Simulation summary

r2SCAN gives SrPd2Ga(10-10) surface (space group P6_3/mmc, No. 194) (7.5 Å film) (remark: doubtful) an average DOS within approximately ±0.2 eV of the Fermi level of 0.287 states/eV per atom.